Formula; Symmetry; Case; Theory; Remark; Result
an isolated pair of neutral Al and I atoms; -; lowest electronic state found, spin-unrestricted; scalar-relativistic r2SCAN; -; "net number of unpaired spins at a separation of 0.6 Å 0.00; net number of unpaired spins at a separation of 0.7 Å 0.00; net number of unpaired spins at a separation of 0.8 Å 0.00; net number of unpaired spins at a separation of 0.9 Å 0.00; net number of unpaired spins at a separation of 1 Å 0.00; net number of unpaired spins at a separation of 1.1 Å 0.00"
gas-phase reaction InMe2(dmp) + HF → InMe2F + NMe2Pr; -; dmp: 3-dimethylaminopropyl; r2SCAN-D4//PBE0-D3(BJ); "not checked against measurements; the barrier from the reactants' complex may be much higher"; single-step enthalpy of the transition state relative to separated reactants at 298 K 0.8 kJ/mol
OH/H-terminated Si(100)-(2×1), one of each per dimer, with all OH groups on the same side of the dimer row; -; reaction O-H* + GaMe3 → O-GaMe2* + CH4 (first ligand exchange), lateral cell area of 1.18 nm²; RPBE//r2SCAN+rVV10; "r2SCAN+rVV10 missed its lab check on barriers; includes a rearrangement after desorption"; Ea,overall incl. desorption (largest energy increase from any state to a later one) 0.77 eV
amorphous indium gallium zinc oxide with an atomic ratio of In:Ga:Zn = 4:2:3; -; O atom (bonded to 1 In and 2 Ga at 1.86 to 2.17 Å), pristine, quenched model 2; r²SCAN; "such values missed their lab check; a learned potential made the glass"; "¹⁷O NMR quadrupolar coupling parameter C_Q 4.55 MHz; quadrupole asymmetry parameter η 0.41"
breakdown of CHCCHCHC already adsorbed on Al-terminated θ-CuAl2(001) into co-products CCHCHC* and CH*; -; -; optB88-vdW//rev-vdW-DF2; not checked against measurements; reaction energy with each species adsorbed separately 0.33 eV
bond scission of adsorbed CH3C that gives CH2C* and H* on nickel (111); -; -; r2SCAN+rVV10//rev-vdW-DF2; not checked against measurements; reaction energy with each species adsorbed separately 0.14 eV
the gas-phase protolysis MoO2Cl2 + HN(CH3)2 → MoO2(N(CH3)2)Cl + HCl; -; -; transition-state theory with Eckart tunneling on CCSD(T)//ωB97X-D3(BJ); "the same calculation in ωB97M-V missed its lab check on rates; its basis overbinds saddles with such heavy atoms, so the barrier is probably too low"; "log₁₀ of the second-order rate constant (cm³ molecule⁻¹ s⁻¹) in the infinite-pressure limit at 100 °C -19.8; log₁₀ of the second-order rate constant (cm³ molecule⁻¹ s⁻¹) in the infinite-pressure limit at 200 °C -18.7; log₁₀ of the second-order rate constant (cm³ molecule⁻¹ s⁻¹) in the infinite-pressure limit at 300 °C -17.9; log₁₀ of the second-order rate constant (cm³ molecule⁻¹ s⁻¹) in the infinite-pressure limit at 400 °C -17.4"
amorphous InGaZnO4 (cooled at 3 K/ps); -; "Ga atom (bonded to 5 O; to 4 O without the defect; 2.37 Å from the defect) at interstitial H (charge -1; as a hydroxyl; nearest metals Ga at 2.4 Å, In at 2.7 Å, Ga at 2.7 Å, In at 2.9 Å and Ga at 3.2 Å)"; r²SCAN; "not checked against measurements; a learned potential made the glass; it may ionize in a larger cell; metals trap two of the electrons, and in HSE06 such forms are almost never as stable as charge +1; without the cell's charged background, about 0.2 eV higher per unit of positive charge; with the core hole its sign may differ"; "initial-state Ga 1s core-level binding energy shift relative to the Ga average in the defect-free film 0.18 eV; Ga 1s binding energy shift in the initial-state approximation, relative to the same atom without the defect 0.20 eV"
interstitial metal impurity, Mg, in hydrogenated amorphous Si with 10 at.% H; -; EF = (E_VBM + E_CBM)/2; r²SCAN; "not checked against measurements; a learned potential made the glass; no lower charge was tried"; energetically favored charge state 0.00 e
gas-phase dissociative electron attachment e⁻ + Mo(MeCp)(CO)2(NO) → Mo(MeCp)(CO)2⁻ + NO; -; -; PBE0-D3(BJ)//ωB97X-D3(BJ); not checked against measurements; reaction threshold energy from thermochemistry at 0 K 1.90 eV
gas-phase abstraction Ru(Me-amd)2(CO)2 + H → Ru(CH3NC(CH2)NCH3)(Me-amd)(CO)2 + H2; -; Me-amd: N,N'-dimethylacetamidinate; r2SCAN-D4//ωB97X-D3(BJ); the same calculation in ωB97M-V missed its lab check on transition metals' reaction enthalpies; enthalpy change from reactants to products at 298 K -57.0 kJ/mol
gaseous Ru(CO)2(NMe3); -; name: dicarbonyl(trimethylamine)ruthenium; ωB97M-V//ωB97X-D3(BJ); not checked against measurements; adiabatic IP (cation undergoes rearrangement) 6.07 eV
α-SiO2(0001) (quartz, bare siloxane termination + 4.9 adsorbed HF per nm²); -; reaction HF(g) → HF(surface, split or whole), A = 1.44 nm² per surface cell; RPBE//r2SCAN+rVV10; "not checked against measurements; a rebuilt layer, which a real surface needn't reach"; "mean energy of reaction for building up this coverage from zero -1.13 eV; incremental reaction energy, averaged from 3.5 per nm² up to this coverage -1.22 eV"
Rh; Fm-3m, #225; Cr substituting for Rh at the unstable stacking fault for 1/6[11-2] slip on (111); r²SCAN; not checked against measurements; "segregation energy at the site closest to the fault plane (negative = bound) 0.032 eV; minimum segregation energy among sites near the fault, negative if attractive -0.077 eV; change in fault energy per 1% of sites, estimated for a dilute random solid solution -2.1 mJ/m²"
CO adsorbed on bare GaAs(110); -; coverage 0.74 per nm², intact; ωB97M-V//r2SCAN+rVV10; the same calculation in r2SCAN+rVV10 missed its lab check; binding energy to the surface (negative if bound) -0.33 eV
MgCl2(10-14); -; reaction Mg(CH3CN)2* + 2 Cl* → Mg vacancy + MgCl2(CH3CN)2(g) at a top Mg atom (originally bonded to 5 Cl), 1.56 nm² cell; r2SCAN+rVV10; "not checked against measurements; a state may be metastable"; energy required for desorption of the etch product 2.96 eV